## amorphous Ga-Zn mixed oxide with a molar Ga-to-Zn ratio of 1:2, Zn atom (bonded to 4 O; 2.53 Å from the defect) at interstitial H (charge +1; as a hydroxyl; nearest metals Ga at 2.4 Å, Zn at 2.4 Å, Zn at 2.5 Å, Zn at 2.9 Å and Zn at 3.0 Å)
r²SCAN results
remark: such values missed their lab check; a learned potential made the glass; includes a lasting rearrangement of the glass
C_Q (e²qQ/h) of ⁶⁷Zn: 23.1 MHz
electric field gradient asymmetry parameter: 0.53

## amorphous Ga-Zn mixed oxide with a molar Ga-to-Zn ratio of 1:5, Zn atom (bonded to 4 O; 3.69 Å from the defect) at an O vacancy holding two H (charge 0; as two H on metals; the missing O was bonded to 2 Ga and 1 Zn; nearest metals Ga at 1.8 Å, Zn at 2.0 Å, Ga at 2.8 Å, Zn at 3.2 Å and Zn at 3.3 Å)
HSE06 on r2SCAN geometries results
remark: such values missed their lab check; a learned potential made the glass; includes a lasting rearrangement of the glass
C_Q (e²qQ/h) of ⁶⁷Zn: 26.3 MHz